First-principles data

[r2SCAN+rVV10] GeSeS glass (atomic ratio Ge:Se:S = 6:37:57) (remark: a learned potential made the glass; this method failed its lab check; its conductivities tend to be low): Allen–Feldman (AF) thermal conductivity at room temperature = 0.128 W/m-K, thermal diffusivity (300 K) = 0.0989 mm²/s
[r2SCAN+rVV10] SiC2.565N0.783 glass (ρ = 2.581 g/cm³) (remark: a learned potential made the glass; this method failed its lab check; its conductivities tend to be low): Allen–Feldman (AF) thermal conductivity at room temperature = 1.36 W/m-K, thermal diffusivity (300 K) = 0.713 mm²/s
[r2SCAN+rVV10] Ti–Hf–W–Ta–O glass (14.1 at.% Ti, 9.7 at.% Hf, 4.7 at.% W, 2.8 at.% Ta and 68.7 at.% O) (remark: a learned potential made the glass; this method failed its lab check; its conductivities tend to be low): Allen–Feldman (AF) thermal conductivity at room temperature = 0.798 W/m-K, thermal diffusivity (300 K) = 0.334 mm²/s
[r2SCAN+rVV10] Si–Al–O–N glass (24.2 at.% Si, 16.8 at.% Al, 30.1 at.% O and 28.9 at.% N) (remark: a learned potential made the glass; this method failed its lab check; its conductivities tend to be low): Allen–Feldman (AF) thermal conductivity at room temperature = 1.25 W/m-K, thermal diffusivity (300 K) = 0.587 mm²/s
[r2SCAN+rVV10] SnTeS glass (atomic ratio Sn:Te:S = 8:85:7) (remark: a learned potential made the glass; this method failed its lab check; its conductivities tend to be low): Allen–Feldman (AF) thermal conductivity at room temperature = 0.147 W/m-K, thermal diffusivity (300 K) = 0.128 mm²/s
[r2SCAN+rVV10] Al–Y–O–N glass (22.4 at.% Al, 19 at.% Y, 51.6 at.% O and 7 at.% N) (remark: a learned potential made the glass; this method failed its lab check; its conductivities tend to be low): Allen–Feldman (AF) thermal conductivity at room temperature = 0.941 W/m-K, thermal diffusivity (300 K) = 0.406 mm²/s
[r2SCAN+rVV10] Hf–Si–Zr–O glass (20.7 at.% Hf, 9 at.% Si, 3.7 at.% Zr and 66.7 at.% O) (remark: a learned potential made the glass; this method failed its lab check; its conductivities tend to be low): Allen–Feldman (AF) thermal conductivity at room temperature = 0.705 W/m-K, thermal diffusivity (300 K) = 0.305 mm²/s
[r2SCAN+rVV10] GeSbTe glass (atomic ratio Ge:Sb:Te = 18:19:63) (remark: a learned potential made the glass; this method failed its lab check; its conductivities tend to be low): Allen–Feldman (AF) thermal conductivity at room temperature = 0.152 W/m-K, thermal diffusivity (300 K) = 0.128 mm²/s
[r2SCAN+rVV10] amorphous Ga46In35Sn19 oxide (remark: a learned potential made the glass; this method failed its lab check; its conductivities tend to be low): Allen–Feldman (AF) thermal conductivity at room temperature = 0.785 W/m-K, thermal diffusivity (300 K) = 0.314 mm²/s
[r2SCAN+rVV10] Hf–Lu–Ta–La–O glass (22.9 at.% Hf, 6.2 at.% Lu, 3.1 at.% Ta, 2.1 at.% La and 65.8 at.% O) (remark: a learned potential made the glass; this method failed its lab check; its conductivities tend to be low): Allen–Feldman (AF) thermal conductivity at room temperature = 0.809 W/m-K, thermal diffusivity (300 K) = 0.326 mm²/s
[r2SCAN+rVV10] SiC:H glass (57 at.% Si, 37 at.% C and 6 at.% H, ρ = 2.329 g/cm³) (remark: a learned potential made the glass; this method failed its lab check; its conductivities tend to be low): Allen–Feldman (AF) thermal conductivity at room temperature = 0.842 W/m-K, thermal diffusivity (300 K) = 0.467 mm²/s
[r2SCAN+rVV10] amorphous Si52N34H14 at 2.393 g/cm³ (remark: a learned potential made the glass; this method failed its lab check; its conductivities tend to be low): Allen–Feldman (AF) thermal conductivity at room temperature = 0.827 W/m-K, thermal diffusivity (300 K) = 0.458 mm²/s
[r2SCAN+rVV10] SiN0.562 glass (ρ = 2.818 g/cm³) (remark: a learned potential made the glass; this method failed its lab check; its conductivities tend to be low): Allen–Feldman (AF) thermal conductivity at room temperature = 1.00 W/m-K, thermal diffusivity (300 K) = 0.505 mm²/s
[r2SCAN+rVV10] amorphous Sb22Te65Se13 (remark: a learned potential made the glass; this method failed its lab check; its conductivities tend to be low): Allen–Feldman (AF) thermal conductivity at room temperature = 0.157 W/m-K, thermal diffusivity (300 K) = 0.135 mm²/s
[r2SCAN+rVV10] SnAsTe glass (atomic ratio Sn:As:Te = 11:14:75) (remark: a learned potential made the glass; this method failed its lab check; its conductivities tend to be low): Allen–Feldman (AF) thermal conductivity at room temperature = 0.143 W/m-K, thermal diffusivity (300 K) = 0.122 mm²/s
[r2SCAN+rVV10] Hf–Si–O glass (21 at.% Hf, 12.3 at.% Si and 66.7 at.% O) (remark: a learned potential made the glass; this method failed its lab check; its conductivities tend to be low): Allen–Feldman (AF) thermal conductivity at room temperature = 0.661 W/m-K, thermal diffusivity (300 K) = 0.295 mm²/s
[r2SCAN+rVV10] amorphous Si41Na32Al27 oxide (remark: a learned potential made the glass; this method failed its lab check; its conductivities tend to be low): Allen–Feldman (AF) thermal conductivity at room temperature = 0.820 W/m-K, thermal diffusivity (300 K) = 0.419 mm²/s
[r2SCAN+rVV10] Hf–Al–Mg–O glass (21.2 at.% Hf, 8.9 at.% Al, 7.1 at.% Mg and 62.8 at.% O) (remark: a learned potential made the glass; this method failed its lab check; its conductivities tend to be low): Allen–Feldman (AF) thermal conductivity at room temperature = 0.861 W/m-K, thermal diffusivity (300 K) = 0.337 mm²/s
[r2SCAN+rVV10] amorphous Si55Ge19Nb15Ga11 oxide (remark: a learned potential made the glass; this method failed its lab check; its conductivities tend to be low): Allen–Feldman (AF) thermal conductivity at room temperature = 0.671 W/m-K, thermal diffusivity (300 K) = 0.379 mm²/s
[r2SCAN+rVV10] amorphous Al78Ta14Zr8 oxide (remark: a learned potential made the glass; this method failed its lab check; its conductivities tend to be low): Allen–Feldman (AF) thermal conductivity at room temperature = 1.16 W/m-K, thermal diffusivity (300 K) = 0.472 mm²/s
[r2SCAN+rVV10] La–Ti–O glass (30.8 at.% La, 7.7 at.% Ti and 61.5 at.% O) (remark: a learned potential made the glass; this method failed its lab check; its conductivities tend to be low): Allen–Feldman (AF) thermal conductivity at room temperature = 0.745 W/m-K, thermal diffusivity (300 K) = 0.344 mm²/s
[r2SCAN+rVV10] GeAsSe glass (atomic ratio Ge:As:Se = 22:47:31) (remark: a learned potential made the glass; this method failed its lab check; its conductivities tend to be low): Allen–Feldman (AF) thermal conductivity at room temperature = 0.169 W/m-K, thermal diffusivity (300 K) = 0.116 mm²/s
[r2SCAN+rVV10] Ga–Mg–O glass (37.1 at.% Ga, 3.7 at.% Mg and 59.3 at.% O) (remark: a learned potential made the glass; this method failed its lab check; its conductivities tend to be low): Allen–Feldman (AF) thermal conductivity at room temperature = 0.911 W/m-K, thermal diffusivity (300 K) = 0.356 mm²/s
[r2SCAN+rVV10] amorphous Si30Ge29Se22S19 (remark: a learned potential made the glass; this method failed its lab check; its conductivities tend to be low): Allen–Feldman (AF) thermal conductivity at room temperature = 0.240 W/m-K, thermal diffusivity (300 K) = 0.165 mm²/s